Relaxed structures from a DFT study of a neutral S atom on Si's site in clean Si(001)-2×1, with its top layer of Ge

They can include metastable forms and reference structures, such as a clean host or a free molecule. Learned potentials proposed many of the starting structures, and made any amorphous part.

A slab (Ge16H32SSi207), relaxed in r2SCAN+rVV10 with the first 64 atoms held:
256
Lattice="15.3748 0 0 0 15.3748 0 0 0 32.5" pbc="T T F"
H 1.133 1.922 6
H 2.711 1.922 6
H 4.977 1.922 6
H 6.554 1.922 6
H 8.82 1.922 6
H 10.398 1.922 6
H 12.664 1.922 6
H 14.242 1.922 6
H 1.133 5.766 6
H 2.711 5.766 6
H 4.977 5.766 6
H 6.554 5.766 6
H 8.82 5.766 6
H 10.398 5.766 6
H 12.664 5.766 6
H 14.242 5.766 6
H 1.133 9.609 6
H 2.711 9.609 6
H 4.977 9.609 6
H 6.554 9.609 6
H 8.82 9.609 6
H 10.398 9.609 6
H 12.664 9.609 6
H 14.242 9.609 6
H 1.133 13.453 6
H 2.711 13.453 6
H 4.977 13.453 6
H 6.554 13.453 6
H 8.82 13.453 6
H 10.398 13.453 6
H 12.664 13.453 6
H 14.242 13.453 6
Si 0 1.922 6.968
Si 3.844 1.922 6.968
Si 7.687 1.922 6.968
Si 11.531 1.922 6.968
Si 0 5.766 6.968
Si 3.844 5.766 6.968
Si 7.687 5.766 6.968
Si 11.531 5.766 6.968
Si 0 9.609 6.968
Si 3.844 9.609 6.968
Si 7.687 9.609 6.968
Si 11.531 9.609 6.968
Si 0 13.453 6.968
Si 3.844 13.453 6.968
Si 7.687 13.453 6.968
Si 11.531 13.453 6.968
Si 0 0 8.327
Si 3.844 0 8.327
Si 7.687 0 8.327
Si 11.531 0 8.327
Si 0 3.844 8.327
Si 3.844 3.844 8.327
Si 7.687 3.844 8.327
Si 11.531 3.844 8.327
Si 0 7.687 8.327
Si 3.844 7.687 8.327
Si 7.687 7.687 8.327
Si 11.531 7.687 8.327
Si 0 11.531 8.327
Si 3.844 11.531 8.327
Si 7.687 11.531 8.327
Si 11.531 11.531 8.327
Si 1.922 -0.001 9.681
Si 5.766 -0.001 9.687
Si 9.609 -0.001 9.681
Si 1.922 3.843 9.681
Si 5.766 3.843 9.687
Si 9.609 3.844 9.681
Si 13.453 3.843 9.687
Si 1.922 7.688 9.681
Si 5.766 7.688 9.687
Si 9.61 7.688 9.681
Si 13.453 7.688 9.687
Si 1.922 11.532 9.681
Si 5.765 11.532 9.687
Si 9.609 11.531 9.681
Si 13.453 11.533 9.688
Si 13.453 15.373 9.688
Si 1.921 1.921 11.036
Si 5.766 1.921 11.048
Si 9.611 1.921 11.036
Si 13.453 1.92 11.047
Si 1.921 5.765 11.037
Si 5.766 5.766 11.048
Si 9.61 5.766 11.037
Si 13.453 5.766 11.048
Si 1.921 9.61 11.036
Si 5.765 9.61 11.048
Si 9.61 9.61 11.036
Si 13.453 9.611 11.047
Si 1.922 13.453 11.038
Si 9.609 13.453 11.037
Si 5.766 13.453 11.05
Si 13.452 13.453 11.052
Si 0.006 1.919 12.401
Si 3.837 1.921 12.4
Si 7.696 1.92 12.4
Si 11.525 1.92 12.401
Si 0.006 5.765 12.402
Si 3.837 5.766 12.4
Si 7.695 5.765 12.4
Si 11.525 5.766 12.402
Si 0.006 9.611 12.4
Si 3.836 9.612 12.399
Si 7.694 9.611 12.4
Si 11.525 9.612 12.401
Si 0.008 13.453 12.404
Si 3.837 13.454 12.403
Si 7.695 13.452 12.403
Si 11.521 13.453 12.405
Si 0.011 0 13.764
Si 3.832 0.002 13.763
Si 7.699 0 13.761
Si 11.519 0.001 13.763
Si 0.01 3.841 13.758
Si 3.835 3.842 13.757
Si 7.704 3.842 13.757
Si 11.526 3.842 13.759
Si 0.004 7.69 13.758
Si 3.828 7.689 13.757
Si 7.697 7.688 13.757
Si 11.52 7.69 13.759
Si 0.01 11.531 13.763
Si 3.833 11.531 13.762
Si 7.7 11.53 13.763
Si 11.519 11.53 13.765
Si 1.923 0.002 15.147
Si 5.767 -0.001 15.097
Si 9.607 0 15.146
Si 1.923 3.84 15.136
Si 5.77 3.839 15.091
Si 9.615 3.84 15.138
Si 13.456 3.84 15.099
Si 1.916 7.691 15.137
Si 5.761 7.692 15.09
Si 9.608 7.691 15.138
Si 13.449 7.691 15.099
Si 1.923 11.533 15.144
Si 5.767 11.532 15.097
Si 9.608 11.528 15.149
Si 13.452 11.534 15.101
Si 13.452 15.371 15.099
Si 5.774 1.922 16.448
Si 13.459 1.916 16.448
Si 5.765 5.766 16.431
Si 13.453 5.766 16.443
Si 5.76 9.609 16.448
Si 13.444 9.614 16.45
Si 5.767 13.453 16.446
Si 1.925 1.927 16.516
Si 9.617 1.924 16.515
Si 1.908 5.765 16.495
Si 9.622 5.766 16.498
Si 1.912 9.609 16.511
Si 9.605 9.602 16.52
Si 1.92 13.454 16.514
Si 9.614 13.452 16.514
Si 13.454 13.453 16.456
Si 3.89 1.914 17.84
Si 7.659 1.918 17.845
Si 11.573 1.912 17.842
Si 15.345 1.923 17.844
Si 3.868 5.764 17.807
Si 7.661 5.766 17.809
Si 11.567 5.767 17.837
Si 15.339 5.766 17.837
Si 3.871 9.618 17.837
Si 7.641 9.611 17.847
Si 11.558 9.607 17.849
Si 15.332 9.621 17.839
Si 3.878 13.453 17.835
Si 7.657 13.451 17.833
Si 11.565 13.452 17.848
Si 15.344 13.456 17.848
Si 15.344 0.004 19.208
Si 11.592 3.84 19.186
Si 15.311 3.845 19.2
Si 3.864 3.857 19.18
Si 7.666 3.867 19.187
Si 3.855 7.672 19.175
Si 7.659 7.665 19.19
Si 11.591 7.683 19.206
Si 15.311 7.694 19.184
Si 3.871 11.536 19.2
Si 7.626 11.535 19.201
Si 11.566 11.53 19.209
Si 15.313 11.537 19.211
Si 3.909 15.37 19.202
Si 7.665 15.367 19.198
Si 11.598 15.371 19.213
Si 9.63 3.834 20.449
Si 1.899 7.706 20.445
Si 1.908 3.835 20.455
Si 9.618 7.69 20.464
Si 1.907 11.534 20.474
Si 9.589 11.534 20.467
Si 1.945 15.373 20.467
Si 9.627 15.369 20.473
Si 5.794 0.008 20.64
Si 5.76 3.822 20.591
Si 5.749 7.709 20.589
Si 5.745 11.517 20.641
Si 13.477 0.01 20.669
Si 13.443 3.854 20.667
Si 13.464 7.682 20.669
Si 13.435 11.528 20.666
Si 1.858 5.775 21.742
Si 1.931 1.921 21.801
Si 9.634 1.923 21.789
Si 9.688 5.756 21.765
Si 1.9 9.608 21.799
Si 9.608 9.61 21.799
Si 9.61 13.448 21.821
Si 1.924 13.457 21.815
S 5.732 5.769 21.937
Si 5.789 1.935 22.059
Si 13.443 1.937 22.062
Si 13.466 5.767 22.079
Si 5.751 9.589 22.062
Si 13.475 9.604 22.059
Si 5.766 13.449 22.053
Si 13.456 13.456 22.053
Si 3.779 1.802 23.295
Si 11.419 1.873 23.303
Si 0.092 2.047 23.303
Si 7.807 2.018 23.288
Si 0.119 5.672 23.303
Si 11.445 5.892 23.313
Si 3.65 5.978 23.272
Si 3.736 9.491 23.291
Si 11.451 9.505 23.294
Si 0.115 9.669 23.314
Si 7.77 9.69 23.295
Si 0.08 13.313 23.321
Si 7.762 13.286 23.324
Si 3.767 13.594 23.319
Si 11.459 13.606 23.325
Si 7.96 5.507 23.368
Ge 2.931 3.861 24.072
Ge 8.651 7.65 24.116
Ge 2.883 11.547 24.11
Ge 10.59 11.552 24.114
Ge 8.652 15.333 24.107
Ge 0.944 15.367 24.11
Ge 10.64 3.891 24.357
Ge 0.886 7.662 24.379
Ge 3.324 0.021 24.919
Ge 11.015 0.049 24.897
Ge 0.572 3.855 24.889
Ge 11.016 7.712 24.903
Ge 0.52 11.498 24.897
Ge 8.208 11.483 24.92
Ge 8.163 3.745 25.005
Ge 3.393 7.723 24.952

A slab (Ge16H32SSi207), relaxed in r2SCAN+rVV10 with the first 64 atoms held:
256
Lattice="15.3748 0 0 0 15.3748 0 0 0 32.5" pbc="T T F"
H 1.133 1.922 6
H 2.711 1.922 6
H 4.977 1.922 6
H 6.554 1.922 6
H 8.82 1.922 6
H 10.398 1.922 6
H 12.664 1.922 6
H 14.242 1.922 6
H 1.133 5.766 6
H 2.711 5.766 6
H 4.977 5.766 6
H 6.554 5.766 6
H 8.82 5.766 6
H 10.398 5.766 6
H 12.664 5.766 6
H 14.242 5.766 6
H 1.133 9.609 6
H 2.711 9.609 6
H 4.977 9.609 6
H 6.554 9.609 6
H 8.82 9.609 6
H 10.398 9.609 6
H 12.664 9.609 6
H 14.242 9.609 6
H 1.133 13.453 6
H 2.711 13.453 6
H 4.977 13.453 6
H 6.554 13.453 6
H 8.82 13.453 6
H 10.398 13.453 6
H 12.664 13.453 6
H 14.242 13.453 6
Si 0 1.922 6.968
Si 3.844 1.922 6.968
Si 7.687 1.922 6.968
Si 11.531 1.922 6.968
Si 0 5.766 6.968
Si 3.844 5.766 6.968
Si 7.687 5.766 6.968
Si 11.531 5.766 6.968
Si 0 9.609 6.968
Si 3.844 9.609 6.968
Si 7.687 9.609 6.968
Si 11.531 9.609 6.968
Si 0 13.453 6.968
Si 3.844 13.453 6.968
Si 7.687 13.453 6.968
Si 11.531 13.453 6.968
Si 0 0 8.327
Si 3.844 0 8.327
Si 7.687 0 8.327
Si 11.531 0 8.327
Si 0 3.844 8.327
Si 3.844 3.844 8.327
Si 7.687 3.844 8.327
Si 11.531 3.844 8.327
Si 0 7.687 8.327
Si 3.844 7.687 8.327
Si 7.687 7.687 8.327
Si 11.531 7.687 8.327
Si 0 11.531 8.327
Si 3.844 11.531 8.327
Si 7.687 11.531 8.327
Si 11.531 11.531 8.327
Si 1.922 -0.001 9.681
Si 5.765 -0.001 9.687
Si 9.609 -0.001 9.681
Si 1.922 3.843 9.681
Si 5.766 3.843 9.687
Si 9.609 3.843 9.681
Si 13.453 3.843 9.687
Si 1.922 7.688 9.681
Si 5.765 7.688 9.687
Si 9.609 7.688 9.681
Si 13.453 7.688 9.687
Si 1.922 11.532 9.681
Si 5.766 11.532 9.687
Si 9.609 11.532 9.681
Si 13.453 11.533 9.688
Si 13.453 15.373 9.688
Si 1.921 1.921 11.036
Si 5.765 1.921 11.048
Si 9.61 1.921 11.037
Si 13.453 1.92 11.047
Si 1.921 5.766 11.037
Si 5.766 5.766 11.047
Si 9.61 5.766 11.037
Si 13.453 5.766 11.048
Si 1.921 9.61 11.037
Si 5.766 9.61 11.048
Si 9.61 9.61 11.036
Si 13.453 9.611 11.047
Si 1.922 13.453 11.038
Si 5.766 13.453 11.05
Si 9.609 13.453 11.038
Si 13.453 13.453 11.052
Si 0.006 1.919 12.4
Si 3.836 1.92 12.4
Si 7.694 1.919 12.4
Si 11.525 1.92 12.401
Si 0.006 5.765 12.402
Si 3.837 5.766 12.4
Si 7.694 5.765 12.4
Si 11.525 5.766 12.402
Si 0.006 9.611 12.401
Si 3.837 9.612 12.4
Si 7.695 9.611 12.4
Si 11.525 9.612 12.4
Si 0.009 13.452 12.404
Si 3.837 13.453 12.403
Si 7.694 13.453 12.403
Si 11.522 13.454 12.404
Si 0.011 0 13.763
Si 3.834 0 13.762
Si 7.699 0 13.763
Si 11.519 0.001 13.764
Si 0.006 3.841 13.758
Si 3.829 3.842 13.757
Si 7.697 3.842 13.757
Si 11.521 3.842 13.758
Si 0.01 7.689 13.758
Si 3.834 7.689 13.757
Si 7.702 7.689 13.757
Si 11.526 7.69 13.758
Si 0.012 11.53 13.764
Si 3.832 11.531 13.763
Si 7.697 11.531 13.762
Si 11.52 11.531 13.763
Si 1.924 -0.001 15.145
Si 9.608 0.002 15.148
Si 1.917 3.839 15.137
Si 5.762 3.839 15.092
Si 9.608 3.84 15.137
Si 13.451 3.84 15.099
Si 1.923 7.691 15.137
Si 5.769 7.692 15.092
Si 9.614 7.692 15.137
Si 13.455 7.691 15.099
Si 1.923 11.529 15.148
Si 5.764 11.533 15.1
Si 9.607 11.532 15.144
Si 13.453 11.535 15.099
Si 5.767 15.373 15.1
Si 13.453 15.37 15.099
Si 5.762 1.922 16.449
Si 13.447 1.916 16.446
Si 5.765 5.766 16.433
Si 13.453 5.766 16.443
Si 5.769 9.609 16.449
Si 13.459 9.615 16.446
Si 1.915 1.923 16.513
Si 9.605 1.928 16.518
Si 1.909 5.765 16.495
Si 9.622 5.766 16.495
Si 1.926 9.603 16.518
Si 9.616 9.608 16.512
Si 1.918 13.452 16.513
Si 5.765 13.453 16.452
Si 9.613 13.454 16.513
Si 13.453 13.453 16.456
Si 3.875 1.914 17.839
Si 7.644 1.917 17.847
Si 11.56 1.92 17.843
Si 15.333 1.909 17.837
Si 3.869 5.766 17.808
Si 7.662 5.765 17.808
Si 11.566 5.764 17.836
Si 15.34 5.767 17.836
Si 3.887 9.613 17.847
Si 7.656 9.618 17.839
Si 11.572 9.622 17.837
Si 15.346 9.611 17.843
Si 3.873 13.451 17.837
Si 7.658 13.455 17.837
Si 11.563 13.453 17.848
Si 15.343 13.453 17.848
Si 11.563 0.001 19.206
Si 11.591 3.843 19.198
Si 15.313 3.836 19.178
Si 3.86 3.863 19.181
Si 7.667 3.865 19.188
Si 3.865 7.666 19.189
Si 7.671 7.669 19.179
Si 11.593 7.695 19.178
Si 15.315 7.687 19.199
Si 3.9 11.534 19.207
Si 7.663 11.536 19.199
Si 11.595 11.534 19.213
Si 15.343 11.53 19.206
Si 3.867 15.37 19.199
Si 7.631 15.372 19.207
Si 15.31 15.372 19.214
Si 1.898 3.827 20.444
Si 9.633 7.705 20.443
Si 9.626 3.824 20.466
Si 1.906 7.706 20.467
Si 1.937 11.535 20.476
Si 9.626 11.539 20.476
Si 1.905 15.367 20.477
Si 9.594 15.37 20.476
Si 5.741 0.008 20.639
Si 5.761 3.815 20.59
Si 5.772 7.716 20.589
Si 5.789 11.523 20.639
Si 13.428 0.004 20.667
Si 13.464 3.847 20.657
Si 13.442 7.684 20.657
Si 13.477 11.527 20.666
Si 1.873 5.757 21.742
Si 9.656 5.773 21.739
Si 1.904 1.923 21.793
Si 9.6 1.915 21.813
Si 1.93 9.616 21.813
Si 9.626 9.609 21.793
Si 1.922 13.451 21.82
Si 9.608 13.454 21.82
S 5.768 5.766 21.958
Si 5.765 13.453 22.049
Si 5.747 1.934 22.06
Si 13.449 1.934 22.057
Si 13.452 5.765 22.052
Si 5.782 9.596 22.059
Si 13.457 9.597 22.056
Si 13.453 13.453 22.053
Si 0.093 1.822 23.297
Si 7.754 1.802 23.292
Si 3.733 2.033 23.285
Si 11.436 2.053 23.313
Si 3.643 5.553 23.281
Si 11.433 5.636 23.284
Si 0.096 5.895 23.285
Si 7.884 5.973 23.275
Si 0.094 9.479 23.312
Si 7.797 9.498 23.283
Si 3.776 9.726 23.292
Si 11.438 9.711 23.298
Si 3.769 13.303 23.315
Si 11.452 13.324 23.316
Si 0.078 13.583 23.316
Si 7.762 13.602 23.315
Ge 10.59 0 24.118
Ge 8.585 3.859 24.084
Ge 2.942 7.67 24.085
Ge 0.941 11.532 24.118
Ge 8.629 11.553 24.112
Ge 2.901 15.351 24.112
Ge 0.943 3.867 24.175
Ge 10.586 7.665 24.168
Ge 0.536 0.018 24.897
Ge 8.211 0.022 24.917
Ge 3.351 3.794 24.946
Ge 10.948 3.857 24.91
Ge 0.579 7.676 24.911
Ge 8.177 7.733 24.94
Ge 3.319 11.507 24.917
Ge 10.994 11.514 24.898

A slab (Ge16H32SSi207), relaxed in r2SCAN+rVV10 with the first 64 atoms held:
256
Lattice="15.3748 0 0 0 15.3748 0 0 0 32.5" pbc="T T F"
H 1.133 1.922 6
H 2.711 1.922 6
H 4.977 1.922 6
H 6.554 1.922 6
H 8.82 1.922 6
H 10.398 1.922 6
H 12.664 1.922 6
H 14.242 1.922 6
H 1.133 5.766 6
H 2.711 5.766 6
H 4.977 5.766 6
H 6.554 5.766 6
H 8.82 5.766 6
H 10.398 5.766 6
H 12.664 5.766 6
H 14.242 5.766 6
H 1.133 9.609 6
H 2.711 9.609 6
H 4.977 9.609 6
H 6.554 9.609 6
H 8.82 9.609 6
H 10.398 9.609 6
H 12.664 9.609 6
H 14.242 9.609 6
H 1.133 13.453 6
H 2.711 13.453 6
H 4.977 13.453 6
H 6.554 13.453 6
H 8.82 13.453 6
H 10.398 13.453 6
H 12.664 13.453 6
H 14.242 13.453 6
Si 0 1.922 6.968
Si 3.844 1.922 6.968
Si 7.687 1.922 6.968
Si 11.531 1.922 6.968
Si 0 5.766 6.968
Si 3.844 5.766 6.968
Si 7.687 5.766 6.968
Si 11.531 5.766 6.968
Si 0 9.609 6.968
Si 3.844 9.609 6.968
Si 7.687 9.609 6.968
Si 11.531 9.609 6.968
Si 0 13.453 6.968
Si 3.844 13.453 6.968
Si 7.687 13.453 6.968
Si 11.531 13.453 6.968
Si 0 0 8.327
Si 3.844 0 8.327
Si 7.687 0 8.327
Si 11.531 0 8.327
Si 0 3.844 8.327
Si 3.844 3.844 8.327
Si 7.687 3.844 8.327
Si 11.531 3.844 8.327
Si 0 7.687 8.327
Si 3.844 7.687 8.327
Si 7.687 7.687 8.327
Si 11.531 7.687 8.327
Si 0 11.531 8.327
Si 3.844 11.531 8.327
Si 7.687 11.531 8.327
Si 11.531 11.531 8.327
Si 1.922 -0.001 9.681
Si 5.765 -0.001 9.687
Si 9.609 0 9.681
Si 13.453 -0.001 9.688
Si 1.922 3.844 9.681
Si 5.766 3.843 9.687
Si 9.61 3.843 9.681
Si 13.453 3.843 9.687
Si 1.922 7.688 9.681
Si 5.765 7.688 9.687
Si 9.609 7.687 9.681
Si 13.453 7.688 9.687
Si 1.922 11.531 9.681
Si 5.766 11.532 9.687
Si 9.609 11.532 9.681
Si 13.453 11.533 9.688
Si 1.921 1.921 11.036
Si 5.765 1.921 11.048
Si 9.61 1.921 11.036
Si 13.453 1.921 11.047
Si 1.921 5.766 11.037
Si 5.766 5.766 11.048
Si 9.61 5.765 11.037
Si 13.453 5.766 11.048
Si 1.921 9.61 11.036
Si 5.766 9.61 11.048
Si 9.611 9.61 11.036
Si 13.453 9.611 11.047
Si 1.922 13.453 11.037
Si 5.766 13.453 11.05
Si 9.609 13.453 11.037
Si 13.453 13.453 11.052
Si 0.006 1.92 12.401
Si 3.836 1.92 12.4
Si 7.694 1.92 12.4
Si 11.525 1.92 12.401
Si 0.006 5.765 12.402
Si 3.837 5.766 12.4
Si 7.694 5.765 12.4
Si 11.525 5.766 12.402
Si 0.006 9.611 12.401
Si 3.837 9.611 12.4
Si 7.696 9.611 12.4
Si 11.525 9.611 12.401
Si 0.009 13.452 12.405
Si 3.836 13.452 12.403
Si 7.695 13.453 12.403
Si 11.522 13.453 12.405
Si 0.011 0 13.763
Si 3.832 0 13.761
Si 7.7 0.001 13.762
Si 11.52 0.001 13.764
Si 0.005 3.841 13.758
Si 3.828 3.843 13.757
Si 7.696 3.842 13.757
Si 11.52 3.842 13.759
Si 0.011 7.689 13.759
Si 3.835 7.689 13.757
Si 7.703 7.688 13.757
Si 11.526 7.69 13.758
Si 0.011 11.53 13.764
Si 3.831 11.53 13.762
Si 7.699 11.531 13.761
Si 11.52 11.531 13.763
Si 1.923 -0.001 15.145
Si 5.765 -0.001 15.096
Si 9.608 0.003 15.148
Si 1.916 3.84 15.138
Si 5.761 3.84 15.091
Si 9.608 3.84 15.137
Si 13.45 3.841 15.099
Si 1.923 7.691 15.137
Si 5.77 7.691 15.091
Si 9.615 7.691 15.138
Si 13.456 7.691 15.099
Si 1.923 11.528 15.148
Si 5.766 11.532 15.096
Si 9.608 11.532 15.145
Si 13.453 11.535 15.1
Si 13.453 15.371 15.1
Si 5.758 1.922 16.446
Si 13.446 1.917 16.448
Si 5.766 5.765 16.432
Si 13.453 5.766 16.445
Si 5.773 9.609 16.446
Si 13.46 9.614 16.448
Si 5.766 13.453 16.446
Si 1.913 1.923 16.513
Si 9.605 1.928 16.519
Si 1.908 5.766 16.497
Si 9.623 5.765 16.497
Si 1.926 9.603 16.519
Si 9.618 9.608 16.514
Si 1.918 13.452 16.513
Si 9.613 13.454 16.513
Si 13.453 13.453 16.456
Si 3.872 1.915 17.84
Si 7.64 1.917 17.843
Si 11.56 1.923 17.846
Si 15.332 1.912 17.84
Si 3.869 5.767 17.809
Si 7.662 5.764 17.809
Si 11.567 5.765 17.838
Si 15.339 5.766 17.838
Si 3.891 9.614 17.843
Si 7.659 9.616 17.84
Si 11.574 9.619 17.84
Si 15.346 9.608 17.846
Si 3.876 13.452 17.833
Si 7.655 13.454 17.833
Si 11.563 13.455 17.848
Si 15.342 13.451 17.848
Si 11.564 0.004 19.209
Si 11.593 3.846 19.204
Si 15.313 3.839 19.185
Si 3.86 3.862 19.181
Si 7.663 3.861 19.186
Si 3.868 7.67 19.185
Si 7.671 7.669 19.181
Si 11.593 7.693 19.185
Si 15.313 7.685 19.203
Si 3.907 11.535 19.201
Si 7.663 11.538 19.198
Si 11.595 11.536 19.212
Si 15.342 11.527 19.209
Si 3.869 15.368 19.198
Si 7.624 15.371 19.2
Si 15.311 15.37 19.211
Si 1.901 3.828 20.447
Si 9.63 7.704 20.447
Si 9.587 0 20.466
Si 9.621 3.838 20.46
Si 1.91 7.693 20.46
Si 1.944 11.531 20.467
Si 9.625 11.535 20.472
Si 1.906 15.371 20.472
Si 5.741 0.009 20.639
Si 5.76 3.82 20.59
Si 5.77 7.711 20.59
Si 5.79 11.522 20.639
Si 13.433 0.008 20.668
Si 13.464 3.853 20.669
Si 13.442 7.679 20.669
Si 13.473 11.524 20.668
Si 1.898 1.922 21.795
Si 9.603 1.923 21.802
Si 1.852 5.755 21.751
Si 9.679 5.776 21.751
Si 1.928 9.609 21.802
Si 9.634 9.61 21.795
Si 1.923 13.448 21.815
Si 9.608 13.458 21.815
S 5.765 5.765 21.941
Si 5.765 13.453 22.05
Si 5.746 1.936 22.061
Si 13.47 1.933 22.063
Si 13.453 5.766 22.08
Si 5.786 9.595 22.061
Si 13.437 9.598 22.063
Si 13.453 13.453 22.051
Si 7.758 1.817 23.296
Si 0.114 1.867 23.31
Si 3.73 2.034 23.289
Si 11.446 2.041 23.302
Si 3.619 5.535 23.313
Si 11.427 5.661 23.308
Si 0.105 5.871 23.308
Si 7.913 5.996 23.315
Si 0.086 9.49 23.302
Si 7.801 9.498 23.289
Si 3.773 9.715 23.295
Si 11.417 9.664 23.31
Si 3.768 13.303 23.319
Si 11.454 13.311 23.32
Si 0.077 13.595 23.32
Si 7.763 13.603 23.318
Ge 8.621 3.867 24.091
Ge 2.911 7.664 24.091
Ge 0.943 11.541 24.11
Ge 8.65 11.556 24.106
Ge 2.881 15.351 24.107
Ge 10.588 15.365 24.11
Ge 0.885 3.878 24.378
Ge 10.647 7.654 24.378
Ge 0.518 0.037 24.894
Ge 8.207 0.029 24.918
Ge 10.984 3.843 24.896
Ge 0.549 7.688 24.896
Ge 3.325 11.502 24.919
Ge 11.013 11.494 24.894
Ge 3.384 3.783 24.976
Ge 8.149 7.75 24.977
